Computed values

| compound | symmetry | case | experiment | method | result |
|---|---|---|---|---|---|
| RuPtCu2Al8 | C222 | -1.5% biaxial strain in the (001) plane | - | DFT (r2SCAN) | lattice parameter a 4.929 Å; lattice parameter b 8.366 Å; lattice parameter c 8.645 Å; D_calc 5.954 g/cm³; mean nearest-neighbour (NN) spacing 2.520 Å; shortest Al–neighbor distance in the first coordination shell 2.542 Å |
| YCoO2S | Pmm2 | at 4.5 GPa | - | rev-vdW-DF2 | lattice parameter a 3.762 Å; lattice parameter b 4.073 Å; lattice parameter c 4.050 Å; D_calc 5.670 g/cm³; mean nearest-neighbour (NN) spacing 2.042 Å; ⟨d⟩ from the Y site to its 8 NNs 2.667 Å |
| Fe2CoPd5 | P4/mmm | - | - | DFT (PBEsol) | lattice parameter a 5.355 Å; lattice parameter c 3.756 Å; D_calc 10.84 g/cm³; mean nearest-neighbour (NN) spacing 2.648 Å; shortest Co–neighbor distance in the first coordination shell 2.644 Å; maximum first-shell Co–neighbour separation r_max 2.678 Å |
| tetragonal AlAsO₄ | I4̄ | -0.8% isotropic strain within the (001) plane | unstrained AlAsO4 (alarsite, P3121): density 3.32 g/cm³ | DFT (PBEsol) | lattice parameter a 5.081 Å; lattice parameter c 7.610 Å; D_calc 2.804 g/cm³; mean nearest-neighbour (NN) spacing 1.706 Å; shortest O–neighbor distance in the first coordination shell 1.696 Å; maximum first-shell O–neighbour separation r_max 1.756 Å |
| NaFe4Sb12 | Im-3 | - | a = 9.177 Å (filled skutterudite) | DFT (PBE) | lattice parameter a 9.204 Å; D_calc 7.273 g/cm³; mean nearest-neighbour (NN) spacing 2.611 Å; shortest Sb–neighbor distance in the first coordination shell 2.561 Å; maximum first-shell Sb–neighbour separation r_max 2.561 Å |
| ZrHfO₃Te | - | sheet, uniaxial ε = +2% along the shortest lattice translation | - | DFT (PBEsol) | lattice parameter a 3.276 Å; lattice parameter b 3.969 Å; mean nearest-neighbour (NN) spacing 2.169 Å; height difference Δz between the highest and lowest atoms 5.647 Å; shortest Zr–neighbor distance in the first coordination shell 2.093 Å; maximum first-shell Zr–neighbour separation r_max 2.292 Å |
| HfCoNiSi2 | I-4m2 | +1% uniaxial strain along [110] | - | DFT (PBEsol) | lattice parameter a 3.706 Å; lattice parameter c 9.583 Å; D_calc 8.891 g/cm³; mean nearest-neighbour (NN) spacing 2.357 Å; shortest Hf–neighbor distance in the first coordination shell 2.849 Å; maximum first-shell Hf–neighbour separation r_max 3.029 Å |
| rhombohedral In₅P₃As₂ | R3m | -2.4% isotropic strain within the (0001) plane | - | DFT (PBEsol) | lattice parameter a 4.115 Å; lattice parameter c 52.42 Å; D_calc 5.293 g/cm³; mean nearest-neighbour (NN) spacing 2.542 Å; shortest P–neighbor distance in the first coordination shell 2.531 Å; maximum first-shell P–neighbour separation r_max 2.544 Å |
| monoclinic AlGaIn₂O₆ | Cm | +1% isotropic strain within the (001) plane | - | DFT (PBEsol) | lattice parameter a 12.26 Å; lattice parameter b 3.158 Å; lattice parameter c 6.355 Å; D_calc 5.951 g/cm³; mean nearest-neighbour (NN) spacing 1.942 Å; shortest In–neighbor distance in the first coordination shell 2.001 Å |
| tetragonal Nb₂MnO₆ | P4₂/mnm | uniaxially strained by +0.8% along [110] | unstrained Nb2MnO6 (columbite, Pbcn): density 5.26 g/cm³ (pycnometry) | DFT (PBEsol) | lattice parameter a 4.757 Å; lattice parameter c 9.181 Å; D_calc 5.383 g/cm³; mean nearest-neighbour (NN) spacing 2.001 Å; shortest O–neighbor distance in the first coordination shell 1.986 Å; maximum first-shell O–neighbour separation r_max 2.132 Å |
| hexagonal Sn₂Cu₃Au₃ | P6̄m2 | +1% isotropic strain within the (0001) plane | - | DFT (r2SCAN) | lattice parameter a 6.185 Å; lattice parameter c 4.139 Å; D_calc 12.34 g/cm³; mean nearest-neighbour (NN) spacing 2.719 Å; shortest Cu–neighbor distance in the first coordination shell 2.703 Å; maximum first-shell Cu–neighbour separation r_max 3.136 Å |
| tetragonal Cu₂Zn | I4/mmm | - | - | DFT (PBE) | lattice parameter a 2.938 Å; lattice parameter c 8.834 Å; D_calc 8.383 g/cm³; mean nearest-neighbour (NN) spacing 2.538 Å; shortest Zn–neighbor distance in the first coordination shell 2.554 Å; maximum first-shell Zn–neighbour separation r_max 2.554 Å |
| monoclinic MoWO₄ | Cm | 4.5 GPa | - | PBE+D3(BJ) | lattice parameter a 9.627 Å; lattice parameter b 2.810 Å; lattice parameter c 4.868 Å; D_calc 8.796 g/cm³; mean nearest-neighbour (NN) spacing 2.029 Å; shortest Mo–neighbor distance in the first coordination shell 2.037 Å |
| Si3C2 | R3m | - | - | rev-vdW-DF2 | lattice parameter a 3.128 Å; lattice parameter c 42.28 Å; D_calc 3.011 g/cm³; mean nearest-neighbour (NN) spacing 1.926 Å; shortest C–neighbor distance in the first coordination shell 1.624 Å; maximum first-shell C–neighbour separation r_max 1.909 Å |
| rhombohedral NbTa₄C₅ | R3̄m | +3% isotropic strain within the (0001) plane | - | DFT (LDA) | lattice parameter a 3.224 Å; lattice parameter c 37.49 Å; D_calc 12.95 g/cm³; mean nearest-neighbour (NN) spacing 2.238 Å; shortest C–neighbor distance in the first coordination shell 2.231 Å; maximum first-shell C–neighbour separation r_max 2.250 Å |
| monoclinic Pb₄Sr₃Ba | Cm | -0.5% isotropic strain within the (001) plane | - | DFT (PBE) | lattice parameter a 10.32 Å; lattice parameter b 9.431 Å; lattice parameter c 6.824 Å; D_calc 6.638 g/cm³; mean nearest-neighbour (NN) spacing 3.342 Å; shortest Pb–neighbor distance in the first coordination shell 3.138 Å |